Simulation summary

1. lithium niobium oxide LiNbO2 (P6_3/mmc, No. 194), (11-20)-oriented surface, against: water: HSE06, with the vacuum from r²SCAN ionisation potential at the HSE06 level 3.53 eV, electron affinity (EA) from the HSE06 hybrid functional 1.11 eV
2. NaSbO2 (C2/c, No. 15), (010)-oriented surface, against: water: HSE06, with the vacuum from r²SCAN ionisation potential at the HSE06 level 5.03 eV, electron affinity (EA) from the HSE06 hybrid functional 2.67 eV